DFT results

Li–Rh pair (neutral atoms, isolated), for the lowest state found, signed by the polarity of the rhodium end / scalar-relativistic r²SCAN / dipole moment (0.8 Å apart): 2.61 D / dipole moment (0.9 Å apart): 2.25 D / dipole moment (1 Å apart): 1.76 D / dipole moment (1.1 Å apart): 1.20 D / dipole moment (1.2 Å apart): 0.63 D / dipole moment (1.3 Å apart): 0.07 D
O–Fe pair (neutral atoms, isolated), for the lowest state found, signed by the polarity of the iron end / scalar-relativistic r²SCAN / dipole moment (0.4 Å apart): -0.87 D / dipole moment (0.45 Å apart): 0.17 D / dipole moment (0.5 Å apart): -0.94 D / dipole moment (0.6 Å apart): -1.88 D / dipole moment (0.7 Å apart): -2.34 D / dipole moment (0.8 Å apart): -2.40 D
gaseous SiH4, name: silane / ωB97M-V without VV10//ωB97X-D3(BJ) / dipole moment: 0.00 D / mean static electronic polarizability: 4.61 Å³
Ti–Se pair (neutral atoms, isolated), for the lowest state found, signed by the polarity of the selenium end / scalar-relativistic r²SCAN / dipole moment (2 Å apart): -4.58 D
Ca–Pb pair (neutral atoms, isolated), for the lowest state found, signed by the polarity of the lead end / scalar-relativistic r²SCAN / dipole moment (1.3 Å apart): -7.59 D / dipole moment (1.4 Å apart): -7.79 D / dipole moment (1.5 Å apart): -7.83 D / dipole moment (1.6 Å apart): -7.83 D / dipole moment (1.8 Å apart): -7.90 D / dipole moment (2 Å apart): -3.17 D
F–Cu pair (neutral atoms, isolated), for the lowest state found, signed by the polarity of the copper end / scalar-relativistic r²SCAN / dipole moment (0.15 Å apart): -1.83 D / dipole moment (0.2 Å apart): -1.01 D / dipole moment (0.25 Å apart): -0.23 D / dipole moment (0.3 Å apart): 0.92 D / dipole moment (0.35 Å apart): 0.44 D / dipole moment (0.4 Å apart): -0.24 D
gaseous Rh(iPr-amd)(cod), cod: 1,5-cyclooctadiene, iPr-amd: N,N'-diisopropylacetamidinato / PBE0-D3(BJ) / dipole moment: 1.29 D / HOMO energy: -5.32 eV / calculated HOMO-LUMO gap: 4.81 eV / zero-point energy: 1123.2 kJ/mol / standard entropy at 298 K: 625 J/(mol K) / harmonic wavenumber of the strongest infrared band: 1563 cm-1
gaseous Fe(PF3)5 / PBE0-D3(BJ) / dipole moment: 0.03 D / HOMO energy: -7.79 eV / calculated HOMO-LUMO gap: 6.19 eV / zero-point energy: 148.2 kJ/mol / standard entropy at 298 K: 678 J/(mol K) / harmonic wavenumber of the strongest infrared band: 928 cm-1
gaseous Mo(C7H7O2)(allyl)(CO)2 (C7H7O2 has SMILES COC([O-])=C1C=CC=C1), from the crystal with space group C2/c, 4 formula units per primitive cell / rev-vdW-DF2 / dipole moment: 3.49 D / mean Mo-C bond length: 2.263 Å
gaseous Ba(MeCp)2 / PBE0-D3(BJ) / dipole moment: 4.01 D / HOMO energy: -5.59 eV / calculated HOMO-LUMO gap: 4.59 eV / zero-point energy: 578.5 kJ/mol / standard entropy at 298 K: 502 J/(mol K) / harmonic wavenumber of the strongest infrared band: 758 cm-1
gaseous SiCl3I / PBE0-D3(BJ) / dipole moment: 0.46 D / HOMO energy: -8.27 eV / calculated HOMO-LUMO gap: 6.70 eV / zero-point energy: 17.1 kJ/mol / standard entropy at 298 K: 363 J/(mol K) / harmonic wavenumber of the strongest infrared band: 607 cm-1
gaseous Ir(PH3), name: (phosphine)iridium / ωB97M-V without VV10//ωB97X-D3(BJ) / dipole moment: 0.47 D
B–Ba pair (neutral atoms, isolated), for the lowest state found, signed by the polarity of the barium end / scalar-relativistic r²SCAN / dipole moment (0.15 Å apart): 2.95 D / dipole moment (0.2 Å apart): 2.82 D / dipole moment (0.25 Å apart): 2.68 D / dipole moment (0.3 Å apart): 2.51 D / dipole moment (0.35 Å apart): 2.19 D / dipole moment (0.4 Å apart): 2.22 D
F–Sn pair (neutral atoms, isolated), for the lowest state found, signed by the polarity of the tin end / scalar-relativistic r²SCAN / dipole moment (1.1 Å apart): -3.05 D / dipole moment (1.2 Å apart): -2.24 D / dipole moment (1.3 Å apart): -1.58 D / dipole moment (1.4 Å apart): -0.97 D / dipole moment (1.5 Å apart): -0.35 D / dipole moment (1.6 Å apart): 0.27 D
gaseous Ir(Me-amd)(C2H4), name: (N,N'-dimethylacetamidinato)(ethylene)iridium / ωB97M-V without VV10//ωB97X-D3(BJ) / dipole moment: 3.19 D
gaseous WO(HCOO)Cl3 / ωB97X-D3(BJ) / dipole moment: 1.74 D
Mg–Cr pair (neutral atoms, isolated), for the lowest state found, signed by the polarity of the chromium end / scalar-relativistic r²SCAN / dipole moment (1.6 Å apart): 0.20 D / dipole moment (1.8 Å apart): 0.40 D / dipole moment (2 Å apart): 0.52 D / dipole moment (2.2 Å apart): 0.57 D / dipole moment (2.4 Å apart): 0.55 D / dipole moment (2.6 Å apart): 0.50 D
O–F pair (neutral atoms, isolated), for the lowest state found, signed by the polarity of the fluorine end / scalar-relativistic r²SCAN (remark: the basis may hold a barely bound electron too tightly) / dipole moment (0.7 Å apart): 2.84 D
an isolated pair of neutral Ge and Zr atoms, lowest electronic state found, positive if the Zr end is positive / scalar-relativistic r²SCAN / dipole moment (2.2 Å apart): 3.05 D
gaseous W(OH)5 / PBE0-D3(BJ) / dipole moment: 1.61 D / HOMO energy: -5.63 eV / calculated HOMO-LUMO gap: 4.06 eV / zero-point energy: 183.2 kJ/mol / standard entropy at 298 K: 398 J/(mol K) / harmonic wavenumber of the strongest infrared band: 567 cm-1
an isolated pair of neutral Ge and Hf atoms, lowest electronic state found, positive if the Hf end is positive / scalar-relativistic r²SCAN / dipole moment (1.4 Å apart): 1.74 D / dipole moment (1.5 Å apart): 1.28 D / dipole moment (1.6 Å apart): 0.76 D / dipole moment (1.8 Å apart): 1.71 D / dipole moment (2 Å apart): 2.46 D / dipole moment (2.2 Å apart): 2.93 D
gaseous Ge(SH)2, name: bis(sulfanyl)germanium / ωB97M-V without VV10//ωB97X-D3(BJ) / dipole moment: 2.04 D
gaseous GaF3(PMe3), name: trifluoro(trimethylphosphine)gallium / ωB97M-V without VV10//ωB97X-D3(BJ) / dipole moment: 8.78 D
In–I pair (neutral atoms, isolated), for the lowest state found, signed by the polarity of the iodine end / scalar-relativistic r²SCAN / dipole moment (0.35 Å apart): 0.04 D / dipole moment (0.4 Å apart): 0.25 D / dipole moment (0.45 Å apart): 1.30 D / dipole moment (0.5 Å apart): 2.08 D / dipole moment (0.6 Å apart): -0.24 D / dipole moment (0.7 Å apart): 0.94 D